At the r2SCAN level, an O atom (bonded to 1 In, 1 Ga and 2 Zn at 1.90 to 2.25 Å) in a-InGaZnO (In:Ga:Zn = 1:1:2) (defect-free, quenched sample 4) (remark: such values missed their lab check; a learned potential made the glass) shows a quadrupole coupling C_Q of ¹⁷O of 3.10 MHz and a field-gradient asymmetry η of 0.88.

At the B2GP-PLYP-D3(BJ)//ωB97X-D3(BJ) level, gas-phase negative ion formation via e⁻ + CF$_2$ICF$_2$I → CF$_2$ICF$_2$ + I⁻ (parent molecule: tetrafluoro-1,2-diiodoethane) (remark: not checked against measurements) shows a thermochemical threshold energy at 0 K of -0.82 eV.

According to rev-vdW-DF2, the elementary step PH* → H* + P* on the Ru/Si-terminated (110) surface of RuSi in the CsCl structure (remark: not checked against measurements) has a reaction energy (each species adsorbed separately) of -0.15 eV.

At the HSE06 ΔSCF on r2SCAN geometries level, a Ga atom (neighbours O at 1.86, 1.87, 1.92 and 1.93 Å; nearest metal Zn at 2.98 Å; 2.33 Å from the defect) at an O vacancy (charge +2; the missing O was bonded to 2 Ga and 1 Zn; nearest metals Ga at 2.3 Å, Zn at 2.6 Å, Ga at 3.0 Å, Ga at 3.4 Å and Zn at 3.4 Å) in amorphous InGaZnO4 (remark: not checked against measurements; a learned potential made the glass; without the cell's charged background, about 0.2 eV higher per unit of positive charge) shows a core-level Ga 2p binding-energy shift (relative to its element's mean in the defect-free film) of 0.77 eV.

At the harmonic transition-state theory on RPBE//rev-vdW-DF2 level, the elementary step C$_2$H$_5$* + O* → C$_2$H$_4$* + OH* on Ru(10-11) (remark: a lower path, on which other bonds change too, may exist) shows a log10 of the forward rate constant in s⁻¹ (200 °C, per site at unit coverages) of -0.5, a log10 of the forward rate constant in s⁻¹ (300 °C, per site at unit coverages) of 1.7, a log10 of the forward rate constant in s⁻¹ (400 °C, per site at unit coverages) of 3.4 and a log10 of the backward rate constant in s⁻¹ (300 °C, per site at unit coverages) of 4.3.

At the r2SCAN level, an O atom (bonded to 1 Ga and 3 Zn; 3.92 Å from the defect) at an O vacancy holding two H (charge +2; as one H on metal and a hydroxyl; the missing O was bonded to 1 Ga and 3 Zn; nearest metals Ga at 1.9 Å, Zn at 1.9 Å, Zn at 2.1 Å, Zn at 2.8 Å and Zn at 3.3 Å) in a-Ga-Zn-O (cation ratio Ga:Zn = 1:2) (remark: such values missed their lab check; a learned potential made the glass) shows a quadrupole coupling C_Q of ¹⁷O of 3.00 MHz and a field-gradient asymmetry η of 0.59.

At the ωB97X-D3(BJ) level, gaseous RhCp(CNMe)⁺ (doublet, cation of: (cyclopentadienyl)(methyl isocyanide)rhodium) shows a Hirshfeld charge on the Rh atom of 0.45 e, a Hirshfeld charge on the cyclopentadienyl ligand of 0.28 e, a Hirshfeld charge on the methyl isocyanide ligand of 0.27 e, a Hirshfeld spin population on the Rh atom of 0.68, a Hirshfeld spin population on the cyclopentadienyl ligand of 0.27 and a Hirshfeld spin population on the methyl isocyanide ligand of 0.05.

According to HISS, nitrogen substituting for oxygen in amorphous indium gallium zinc oxide (In:Ga:Zn = 3:1:2) (at an O site originally bonded to Ga at 1.88 Å, Zn at 1.98 Å, In at 2.11 Å, In at 2.27 Å, Fermi level at the conduction band minimum, against ½N2 and ½O2) (remark: a learned potential made the glass; not checked against measurements, and a related check on crystals missed; a single hole may be bound too weakly; one site in one model; may include the glass's own relaxation; a lower form of another sort isn't counted) has a formation energy (charge 0) of 4.94 eV.

At the r2SCAN level, N on O's site in amorphous In-Zn oxide (In:Zn = 1:3) (at an O site originally bonded to Zn at 1.92 Å, Zn at 1.96 Å, Zn at 1.99 Å, Zn at 2.02 Å, Fermi level at the conduction band minimum, against ½N2 and ½O2) (remark: a learned potential made the glass; not checked against measurements, and a related check on crystals missed; a single hole may be bound too weakly; one site in one model) shows a formation energy (charge 0) of 4.50 eV.

At the r2SCAN ΔSCF on r2SCAN+rVV10 geometries level, an O atom (in C5H7O2; bonded to C, and to Hf of the surface; one of 2 alike) of reacted acetylacetone (enol) (split into C5H7O2 (on Hf) and H (on O)) on clean (-111)-oriented monoclinic HfO$_2$ surface (coverage 0.76 per nm²) (remark: not checked against measurements; other products may be lower) shows a core-level O 1s binding-energy shift (relative to O bonded to C in gaseous Hacac) of -0.42 eV, an initial-state part of the O 1s shift (relative to O bonded to C in gaseous Hacac) of 0.90 eV and a final-state (screening) part of the O 1s shift (relative to O bonded to C in gaseous Hacac) of -1.32 eV.

According to HSE06 on r2SCAN geometries, an O atom (bonded to 3 In and 1 Ga; 2.92 Å from the defect) at an O vacancy holding one H (charge -1; as H on metal; the missing O was bonded to 4 In; nearest metals In at 1.7 Å, In at 1.9 Å, In at 2.2 Å, In at 3.1 Å and In at 3.7 Å) in a-InGaZnO (In:Ga:Zn = 10:1:1) (remark: such values missed their lab check; a learned potential made the glass; it may ionize in a larger cell; metals trap two of the electrons, and in HSE06 such forms are almost never as stable as charge +1) has a quadrupole coupling C_Q of ¹⁷O of 2.89 MHz.

At the ωB97M-V//ωB97X-D3(BJ) level, the gas-phase dissociative electron attachment e⁻ + PtF4 → PtF3 + F⁻ (remark: not checked against measurements) shows a thermochemical threshold energy at 0 K of -0.47 eV.

At the transition-state theory on optB88-vdW//r2SCAN+rVV10 level, the reaction MoCl5 → MoCl4* + Cl* at a full inhibitor layer of phenol (bound by phenol + OH* → C6H5O* + H2O; 3.6 per nm²), less one molecule per cell, on non-crystalline Al$_2$O$_3$ with 7.2 surface OH groups per square nanometer (1.11 nm² cell, gas at 10 Pa) (remark: not checked against measurements; from a constrained structure, not a true saddle; one patch of a glass that a learned potential made; the product can fall back, so it assumes a further step that takes 1 s; the slab has a lower form; with estimated vibrations) shows a log10 of the net rate per site in s⁻¹, ignoring competing reactions (250 °C) of -10.2, a log10 of the net rate per site in s⁻¹, ignoring competing reactions (400 °C) of -10.6 and a log10 of the net rate per site in s⁻¹, ignoring competing reactions (550 °C) of -11.2.

According to one-shot HSE06 on r2SCAN+rVV10 orbitals and geometries, a freestanding ZrO$_2$ membrane with (001) faces and 2 cation layers, derived from the polar oIII polymorph (Pca2_1) (polar axis c, bare, faces named by its polarization as cut) (remark: not checked against measurements; the film left that phase as it relaxed, and what it became depends on the search; the k-mesh can miss a band edge) has an ionisation energy (polarization's positive face) of 8.24 eV, an ionisation energy (polarization's negative face) of 8.24 eV, an electron affinity (polarization's positive face) of 2.62 eV, an electron affinity (polarization's negative face) of 2.62 eV and a computed band gap (counting any surface states) of 5.62 eV.

At the ωB97X-D3(BJ) level, the gas-phase reaction HfI4 + HOSiH2OSiH2OH → Hf(OSiH2OSiH2OH)I3 + HI (second reactant: a molecular model of a pair of neighbouring silanols; surface modeled: silica) shows a Hf-I distance (reacting bond in the first reactant) of 2.64 Å, a Hf-I Mayer bond order (reacting bond in the first reactant) of 1.26, a Hirshfeld charge on the Hf in the first reactant of 0.39 e, a H-O distance (reacting bond in the second reactant) of 0.97 Å and a H-O Mayer bond order (reacting bond in the second reactant) of 0.93.

At the PBE0-D3(BJ)//ωB97X-D3(BJ) level, gaseous GaFCl2 (name: dichlorofluorogallium) (remark: not checked against measurements) shows an adiabatic ionization energy of 11.52 eV, a vertical electron affinity of 0.59 eV, an adiabatic electron affinity of 1.91 eV and an anion vertical detachment energy of 3.23 eV.